First-principles data

With RPBE//rev-vdW-DF2, we obtain for the reaction POF3* → PF2O* + F* on Rh(111) (remark: not checked against measurements) a reaction energy (each species adsorbed separately) of -0.61 eV. Calculations on the reaction CH2C(O)CHC(CH2)O* → CH2C(CH)O* + CH2CO* on Ru(10-15) with rev-vdW-DF2 (remark: not checked against measurements) yield a reaction energy (each species adsorbed separately) of 0.33 eV. Calculations on the reaction Hacac → C5H7O2* + H* (by C-H scission; Hacac = acetylacetone (enol)) on bare molybdenum(110) (1.12 nm² cell) with RPBE//r²SCAN+rVV10 (remark: not checked against measurements) yield a reaction energy (from the separated reactants to the adsorbed products, with the surface annealed) of -1.12 eV. With r²SCAN+rVV10, we obtain for the reaction Ga-O + H2O → Ga-OH + H-O of one molecule with one Ga-O bond in amorphous Ga2O3 (at one 1.79 Å bond picked for a low product, with the attacked Ga bonded to 4 O, and the leaving O to 2 Ga at an angle of 103° to the bond) (remark: this method missed its lab check on reaction energies; a learned potential made the glass; other bonds change too; the search is unsure in glasses with a metal; the attacked bond doesn't fully break) a reaction energy (from the free gas and the empty glass, negative if favourable) of -1.34 eV. With RPBE//rev-vdW-DF2, we obtain for the reaction CH3C(CH2)CH2* → tmm* + H* on Al-terminated θ-CuAl2(001) (tmm: trimethylenemethane) (remark: not checked against measurements) a reaction energy (each species adsorbed separately) of -0.19 eV. Calculations on the reaction SiClI* → SiI* + Cl* on Si-terminated tetragonal WSi2(112) with optB88-vdW//rev-vdW-DF2 (remark: not checked against measurements) yield a reaction energy (each species adsorbed separately) of -0.31 eV. With rev-vdW-DF2//r²SCAN+rVV10, we obtain for the reaction O-H* + WOCl4 → O-WOCl3* + HCl on amorphous Al2O3 with 7.2×10¹⁴ OH/cm² (1.11 nm² cell) (remark: not checked against measurements; one patch of a glass that a learned potential made; other bonds change too; the slab has a lower form) a reaction energy (from the separated reactants to the adsorbed products) of -1.48 eV, a reaction energy (from the separated reactants to the separated products) of -1.05 eV and a desorption energy of the gaseous product of 0.43 eV. With r²SCAN on r²SCAN+rVV10 geometries, we obtain for the reaction Zr-O + H2O → Zr-OH + H-O of one molecule with one Zr-O bond in non-crystalline Zr2Al2O7 (at one 2.38 Å bond picked as typical, with the attacked Zr bonded to 7 O, and the leaving O to 1 Al and 3 Zr at angles of 87°, 90° and 129° to the bond) (remark: the same calculation in r2SCAN+rVV10 missed its lab check on reaction energies; a learned potential made the glass; other bonds change too; the search is unsure in glasses with a metal; the molecule splits at another bond first; the attacked bond doesn't fully break) a reaction energy (from the free gas and the empty glass, negative if favourable) of 1.58 eV. With HSE06-D3(BJ)//r²SCAN+rVV10, we obtain for the reaction C4H10O3P* + H2O → BuPO3H2 + OH* at a full inhibitor layer of butylphosphonic acid (bound by BuPO3H2 + OH* → PC4H10O3* + H2O; 0.7 per nm²) on methylated amorphous SiO2 as a model for SiOCH, with 2.8 Si–CH3 nm⁻² and 1.4 OH nm⁻² (1.45 nm² cell) (remark: r2SCAN+rVV10 missed its lab check on layers' densities and losses; one patch of a glass that a learned potential made; the slab may have a lower form) a reaction energy (from the separated reactants to the separated products) of 0.67 eV. With rev-vdW-DF2//r²SCAN+rVV10, we obtain for the reaction BH2* → BH* + H* (decomposition of an adsorbed fragment; the group's H moves to a surface Si atom that is three or more bonds from its site, and its B atom bonds to a surface Si atom that is two bonds from its site) at the two atoms of one dimer (Si-BH2 and Si-H) on otherwise clean Si(001)-2×1 under −3.0% in-plane strain (2.22 nm² cell) (remark: not checked against measurements; the surface rearranged as it relaxed) a reaction energy (to the product, at the best site found) of -0.63 eV. With RPBE//rev-vdW-DF2, we obtain for the reaction Zn(acac)* → Zn* + acac* on Cu(111) (acac: acetylacetonate) (remark: this method puts whole depositions too far uphill) a reaction energy (each species adsorbed separately) of 1.35 eV. Calculations on the reaction Ti(C6H6)* → Ti* + C6H6* on Al-terminated γ-TiAl(110) with r²SCAN+rVV10//rev-vdW-DF2 (remark: this method puts whole depositions too far uphill; the energy of spin polarization is rev-vdW-DF2's; the slab's lower magnetic state isn't used) yield a reaction energy (each species adsorbed separately) of 2.14 eV. With optB88-vdW//rev-vdW-DF2, we obtain for the reaction Ti(CH3NCH2)(N(CH3)2)3* → Ti(N(CH3)2)3* + CH3NCH2* on Si-terminated TiSi(210) (axes b < c < a) (remark: this method puts whole depositions too far uphill) a reaction energy (each species adsorbed separately) of -0.79 eV. Calculations on the reaction [C2H6N]* + HfCp2Cl2 → Cl* + [C2H6N]Hf(C5H5)2Cl (HfCp2Cl2 = dichlorobis(cyclopentadienyl)hafnium) at a full inhibitor layer of bis(dimethylamino)dimethylsilane (bound by SiMe2(NMe2)2 → SiC4H12N* + C2H6N*; 1.3 per nm²) on bare tungsten(110) (1.48 nm² cell) with optB88-vdW//r²SCAN+rVV10 (remark: not checked against measurements) yield a reaction energy (from the separated reactants to the adsorbed products) of -0.23 eV and a reaction energy (from the separated reactants to the separated products) of 0.84 eV. Calculations on the reaction O-H* + BuCN → O-(BuCN·H)* (BuCN = pentanenitrile) on amorphous HfO2 with 6.7 OH per nm² (1.19 nm² cell) with rev-vdW-DF2//r²SCAN+rVV10 (remark: not checked against measurements; one patch of a glass that a learned potential made) yield a reaction energy (from the separated reactants to the adsorbed products) of -1.00 eV. Calculations on CHOH(ads) → CH(ads) + OH(ads) on IrSi(011) with Si termination, axes b < a < c with RPBE//rev-vdW-DF2 (remark: not checked against measurements) yield a reaction energy (each species adsorbed separately) of -0.73 eV. Calculations on the reaction Zr(N(CH3)2)4* → Zr(CH3NCH2)(N(CH3)2)3* + H* on Si-terminated ZrSi2(021) (axes c < a < b) with rev-vdW-DF2 (remark: this method puts whole depositions too far uphill) yield a reaction energy (each species adsorbed separately) of -0.80 eV. With rev-vdW-DF2, we obtain for dissociation of adsorbed SiHBr2 into SiBr2* and H* on Si-terminated C54 TiSi2(111) (remark: not checked against measurements) a reaction energy (each species adsorbed separately) of -0.11 eV. With optB88-vdW//r²SCAN+rVV10, we obtain for the reaction [C6H5N]H* + HfCl4 → [C6H5N]HfCl3* + HCl at a full inhibitor layer of aniline (bound by aniline → C6H6N* + ½ H2; 2.0 per nm²) on bare cobalt(0001) (1.47 nm² cell) (remark: not checked against measurements; the separated products may be too high) a reaction energy (from the separated reactants to the separated products) of -0.70 eV. With rev-vdW-DF2, we obtain for the reaction TiCp(NH)Cl* → Ti(HCl)CpN* on N/Ti-terminated TiN(100) (remark: this method puts whole depositions too far uphill) a reaction energy (each species adsorbed separately) of 6.46 eV. Calculations on the reaction Ti(N(CH3)2)2(C2H5)Cl* → Ti(N(CH3)2)2Cl* + C2H5* on Al-terminated Al3Ti(110) with optB88-vdW//rev-vdW-DF2 (remark: this method puts whole depositions too far uphill) yield a reaction energy (each species adsorbed separately) of -0.25 eV. With r²SCAN+rVV10//rev-vdW-DF2, we obtain for the dissociation of adsorbed CH2CHCHCH2O into adsorbed CH2CHCHCH2 and O on Ir(211) (remark: not checked against measurements) a reaction energy (each species adsorbed separately) of -0.86 eV. With RPBE//rev-vdW-DF2, we obtain for MoO(NH2)Cl* dissociation to MoO(NH)Cl* and H* on the Mo/N termination of β-Mo2N(001) (remark: this method puts whole depositions too far uphill) a reaction energy (each species adsorbed separately) of 0.20 eV. Calculations on the reaction Si3H8* + F* → SiH3SiH2SiH2* + HF* on Si-terminated tetragonal MoSi2(112) with r²SCAN+rVV10//rev-vdW-DF2 (remark: not checked against measurements) yield a reaction energy (each species adsorbed separately) of 0.86 eV.